Computed values

* MoSe4Sn in #10: DFT (LDA) (remark: without LO-TO splitting) highest zone-center phonon frequency 253 cm⁻¹
* AlGaIn2O6 in #146, +0.8% isotropic strain within the (0001) plane: DFT-PBE strain normal to the (0001) plane -0.608 %
* ordered Mg0.375Cd0.625 in #156, uniaxial strain ∥ [1-100]: -3%: MACE-MPA-0 (machine-learned potential) energy relative to the unstrained cell 1.429 meV/atom, uniaxial stress, positive in tension -0.681 GPa
* InKPd in #216, under 1.5 GPa: DFT-PBEsol density of states within about 0.2 eV of the Fermi level 0.505 states/eV per atom, mean Fermi velocity 5.394 10⁵ m/s